gas-phase dissociation CuCl(NCMe) → Cu(NCMe) + Cl, NCMe: acetonitrile by ωB97M-V//ωB97X-D3(BJ) (remark: not checked against measurements) => bond dissociation energy at 0 K 5.12 eV
α-quartz SiO2 in P3221, vacancy of Si next to interstitial H, charge +1, spin 1, about C1 symmetry, nucleus: Si with 4 O at 1.57 to 1.80 Å, part of the defect, 3.48 Å from the atom with the most spin by PBEsol on HSE06 geometries (remark: the isotropic part lacks core polarization) => isotropic ²⁹Si hyperfine coupling a 0.13 MHz, axial ²⁹Si hyperfine coupling b (A∥ = a + 2b) -0.44 MHz
the gas-phase dissociative ionization e⁻ + CrO2HEt → CrO2H + C2H5⁺ + 2 e⁻ by r2SCAN-D4//ωB97X-D3(BJ) (remark: not checked against measurements; the double hybrid and the other functionals disagree) => thermochemical threshold energy at 0 K 10.76 eV
amorphous In-Zn oxide (In:Zn = 1:1), O atom (bonded to 2 In and 1 Zn; 3.22 Å from the defect) at an O vacancy (charge +2; the missing O was bonded to 2 In and 2 Zn; nearest metals Zn at 2.1 Å, In at 2.3 Å, In at 2.5 Å, Zn at 3.0 Å and Zn at 3.1 Å) by HSE06 on r2SCAN geometries (remark: such values missed their lab check; a learned potential made the glass) => quadrupole coupling C_Q of ¹⁷O 4.84 MHz
Mo/1H-MoTe2 free-standing monolayer with one Te2 double vacancy, both Te atoms of a column removed (one Mo atom) by HSE06+rVV10 on r2SCAN+rVV10 geometries (remark: not checked against measurements; the top is a crossing of two electronic states; leaving the opening costs more) => barrier to pass through the sheet from where it lands 0.83 eV
clean amorphous Al2O3 surface, surface Al atom (bonded to 4 O; 1.8 Å below the surface's top heavy atom; one of 9 alike) by r2SCAN ΔSCF on r2SCAN+rVV10 geometries (remark: one small patch, and a learned potential made the glass) => core-level Al 2p3/2 binding-energy shift (relative to the substrate's own line) 0.04 eV, initial-state part of the Al 2p3/2 shift (relative to the substrate's own line) -0.27 eV, final-state (screening) part of the Al 2p3/2 shift (relative to the substrate's own line) 0.31 eV
the reaction RhCp(CO)2* → Rh(CO)2* + (Cp)* on Rh(211) by optB88-vdW//rev-vdW-DF2 (remark: this method puts whole depositions too far uphill; a bond is so stretched that an adsorbate may be little more than its pieces) => reaction energy (each species adsorbed separately) -0.18 eV
4H-SiC, pair made of the F interstitial and a substitutional O impurity at the C site, 4H polytype, charge 0, spin 1/2, on the quasi-cubic site of C, about Cs symmetry, nucleus: Si with 4 C at 1.89 to 1.90 Å, 3.3 Å from the atom with the most spin by HSE06 (remark: the isotropic part lacks core polarization) => principal ²⁹Si hyperfine value (smallest in size) -87.4 MHz, principal ²⁹Si hyperfine value (middle in size) -87.9 MHz, principal ²⁹Si hyperfine value (largest in size) -94.3 MHz
trigonal Ta2N in P-31m, No. 162, oxygen trapped by the tantalum vacancy, O next to 5 Ta and 2 N by r²SCAN => shortest O-Ta distance 2.15 Å, shortest O-N distance 2.55 Å, distance of O from the nearest ideal Ta site (a vacated one) 2.12 Å
amorphous InGaZnO4 (cooled at 3 K/ps), O atom (bonded to 2 Ga and 1 Zn; 2.80 Å from the defect) at interstitial H (charge -1; as H on metal; nearest metals In at 1.7 Å, Zn at 2.5 Å, Ga at 2.7 Å, Ga at 2.7 Å and Ga at 3.6 Å) by r²SCAN (remark: not checked against measurements; a learned potential made the glass; usually not the lowest form at this charge; includes a lasting rearrangement of the glass; without the cell's charged background, about 0.2 eV higher per unit of positive charge; with the core hole its sign may differ) => initial-state O 1s binding-energy shift (relative to its element's mean in the defect-free film) -0.08 eV, initial-state O 1s binding-energy shift (relative to the same atom without the defect) -0.04 eV
surface dissociation step CH3CH(CH2)NC(CH3)NCH(CH3)CH3* + * → CH3CH(CH3)NC(CH3)NC(CH2)CH3* + H* on Co/Si-terminated CoSi(100) by optB88-vdW//rev-vdW-DF2 (remark: the same calculation in rev-vdW-DF2 missed its lab check; the barrier may be too low, as DFT didn't follow the whole path) => activation barrier from the adsorbed reactant 0.89 eV
antipolar Pbca phase of ZrO2 with Y substituted on 6.25% of the cation sites and 1.56% of the O sites vacant for charge compensation, clamped to the polar phase's (001) plane at +3% biaxial strain, in its own lowest orientation, one quasi-random Zr30Y2O63 cell by r2SCAN+rVV10 => effective coordination number of Y 6.4, mean bond length of Y 2.282 Å, effective coordination number of Zr 6.7, mean bond length of Zr 2.166 Å, effective coordination number of O 3.4, mean bond length of O 2.168 Å
cyclo[CCHCH(O)CHCHCH]_ads → cyclo[CCCH(O)CHCHCH]_ads + H_ads at the iridium (211) surface by rev-vdW-DF2 (remark: not checked against measurements) => reaction energy (each species adsorbed separately) -0.39 eV
uncovered Al(111) surface, reaction MoO2Cl2 → MoOCl2* + O* (dissociative adsorption), 1.10 nm² cell by r2SCAN+rVV10 (remark: other bonds change too; the saddle covers only a later part of the step) => zero-point correction to the transition-state energy (relative to the separated reactants) 0.01 eV
gaseous SO3, name: sulfur trioxide by PBE0-D3(BJ)//ωB97X-D3(BJ) (remark: not checked against measurements) => adiabatic ionization energy 12.72 eV, vertical electron affinity 0.63 eV, anion vertical detachment energy 3.54 eV
polar orthorhombic (Pca21) ZrO2 with Al on 6.25% of the cation sites and compensating vacancies on 1.56% of the O sites, (111) film at 0% biaxial strain, one quasi-random Zr30Al2O63 cell, uniform polarization reversal with the polar and spacer layers swapping roles by r2SCAN+rVV10 (remark: this method missed its lab check; real films switch at far lower fields) => intrinsic coercive field from the path's steepest slope (forward) 4.7 MV/cm, intrinsic coercive field from the path's steepest slope (backward) 2.8 MV/cm
C15 Laves phase BaPt2, r2SCAN structure by LAK => mean Fermi velocity 4.62 ×10⁵ m/s
amorphous-phase Si4O5N2, one N2 molecule, at one cell's bottleneck, in a ring of 7 Si, 3 N and 4 O atoms, centred 2.18 Å from the nearest atom of the undisturbed glass, closest contact N to O 2.36 Å by r2SCAN on r2SCAN+rVV10 geometries (remark: not checked against measurements; a learned potential made the glass) => barrier to permeation (highest point of the easiest path through the glass, relative to the free gas) 2.56 eV, barrier to diffusion (highest point of the easiest path through the glass, relative to the lowest site) 2.38 eV
nitrogen vacancy (V_N) in the vicinity of the Al2O3/Al0.25Ga0.75N(0001) interface, 1.5 Å into the Al0.25Ga0.75N from interface 1, the Ga face, (0001), of Al0.25Ga0.75N against Al2O3, at a site bonded to 1 Al + 3 Ga by TASK (remark: one site in one model; a metastable level in HSE06; the defect moves or rebonds away from this site; not converged with the cell's size; the same calculation in HSE06 missed its lab check) => transition level above valence band of Al0.25Ga0.75N (+3/+2) 1.17 eV, transition level above valence band of Al0.25Ga0.75N (+2/+1) 1.14 eV
slab model of the tetragonal ZrO2 (100) surface (P42/nmc, free-standing, 8 cation layers), indexed on a 3.6 × 3.6 × 5.2 Å cell, with 2 H2O taken up on each face per 37 Å² cell by r2SCAN+rVV10 (remark: not checked against measurements; sensitive to the arrangement of H) => magnitude of the difference between its faces' vacuum levels 0.00 eV
gas-phase reaction SeBr → Se + Br by a collision-limit estimate on CCSD(T)//PBE0-D3(BJ) (remark: not checked against measurements) => log10 of an upper bound on the high-pressure rate constant in s⁻¹ (200 °C) -8.9, log10 of an upper bound on the high-pressure rate constant in s⁻¹ (300 °C) -4.8, log10 of an upper bound on the high-pressure rate constant in s⁻¹ (400 °C) -1.9
Y-doped wurtzite Al0.67Sc0.33N with Y on 8.33% of cation sites, (0001) film at -2% biaxial strain, one quasi-random Al28Sc16Y4N48 cell by r2SCAN+rVV10 (remark: this method missed its lab check) => electromechanical coupling kt² 12.9 %
adsorbate-free wurtzite ZnO(10-10), top Zn atom (originally bonded to 3 O) carrying 1 acnac (the surface has 1 H on its O atoms; acnac = 4-iminopent-2-en-2-olate), 1.34 nm² cell by r2SCAN+rVV10 => Bader charge of the Zn atom 1.31 e, total Bader charge of the ligands -0.63 e, outward displacement of the Zn atom 0.34 Å, length of the Zn atom's shortest bond to the surface 1.90 Å, number of the Zn atom's remaining bonds to the surface 3
amorphous HfO2 with 6.7 OH groups/nm², F atom (bonded to Xe; accepting an H bond from O) of intact adsorbed XeF2, coverage 0.84 per nm² by r2SCAN ΔSCF on r2SCAN+rVV10 geometries (remark: not checked against measurements; one small patch, and a learned potential made the glass; at best metastable, as a reacted form is lower) => initial-state part of the F 1s shift (relative to F bonded to Xe in gaseous XeF2) 0.68 eV
Au adsorbed on free-standing monolayer 1T-HfSe2 by r2SCAN+rVV10 => most stable charge with Fermi level in mid gap 1 e
alpha-AlF3 (01-12) slab with one surplus AlF3 formula unit on the surface, reaction Al(C2H5)2* + F* → AlF(C2H5)2(g) at the added Al atom (originally bonded to 5 F), 1.92 nm² cell by r2SCAN+rVV10 (remark: not checked against measurements; a state may be metastable) => desorption energy of the etch product 3.11 eV
O-site N dopant in amorphous InGaZnO (In/Ga/Zn = 4/1/1), at an O site originally bonded to In at 2.11 Å, In at 2.11 Å, In at 2.11 Å by DD-PBE0 (remark: a learned potential made the glass; not checked against measurements, and a related check on crystals missed; a single hole may be bound too weakly; one site in one model; may include the glass's own relaxation) => effective correlation energy U 0.50 eV
hydrogenated a-SiC containing 42 atom % H (Si40C44H60 supercell), reaction Si-CH3 + HCl → Si-Cl + CH4 of one molecule with one Si-CH3 bond, at one 1.89 Å bond picked as typical, with the attacked Si bonded to 4 C, and the leaving C to 3 H and 1 Si at angles of 111°, 111° and 112° to the bond, before the molecule comes by r2SCAN+rVV10 (remark: the glass is a bond-switching model) => Bader charge of the attacked Si 2.72 e, Bader charge of the leaving C -0.70 e
the gas-phase reaction Nb(OiPr)5 + NH3 → Nb(NH2)(OiPr)4 + iPrOH by PBE0-D3(BJ) => magnitude of the transition state's imaginary frequency 872 cm-1, N-H distance in the transition state (breaking bond) 1.343 Å, Nb-O distance in the transition state (breaking bond) 2.274 Å, O-H distance in the transition state (forming bond) 1.158 Å, Nb-N distance in the transition state (forming bond) 2.217 Å
gaseous SiH(CF3)⁺, doublet, cation of: hydrido(trifluoromethyl)silicon by ωB97X-D3(BJ) => Si-H distance 1.491 Å, Si-C distance 1.981 Å, C-Si-H angle 113 degrees
diamond (C), H interstitial, in the lowest form on its migration path by HSE06 (remark: the same calculation in r2SCAN missed its lab check) => lowest principal value of the elastic dipole (positive if it expands the crystal) (charge -1, Fermi level at the valence band top) 2.5 eV, middle principal value of the elastic dipole (positive if it expands the crystal) (charge -1, Fermi level at the valence band top) 2.5 eV, highest principal value of the elastic dipole (positive if it expands the crystal) (charge -1, Fermi level at the valence band top) 42.1 eV
clean (110) surface of molybdenum, reaction MoO2Cl2 → MoO2Cl* + Cl* at a full inhibitor layer of trimethoxy(propyl)silane (bound by Si(nPr)(OMe)3 → SiC5H13O2* + CH2O* + ½ H2; 2.0 per nm²), less one molecule per cell,, 1.54 nm² cell by rev-vdW-DF2//r2SCAN+rVV10 (remark: not checked against measurements; an unconfirmed saddle) => transition-state energy (relative to the separated reactants) -4.65 eV, activation barrier (from the adsorbed state) 0.23 eV